Simulation summary

wurtzite GaN, silicon substituting for gallium adjacent to a gallium vacancy (SiGa–VGa), charge 0, spin 1, about C1 symmetry, nucleus: Ga with 4 N at 1.92 to 1.95 Å, 1.92 Å from the atom with the most spin by HSE06 (remark: the ground state is unsure) -> quadrupole coupling eQVzz/h of ⁶⁹Ga 11.5 MHz, field-gradient asymmetry η 0.27, net spin on the atom (in its Voronoi cell) -0.005 electrons, net s spin on the atom (in its PAW sphere) -0.006 electrons, net p spin on the atom (in its PAW sphere) -0.011 electrons, net d spin on the atom (in its PAW sphere) 0.009 electrons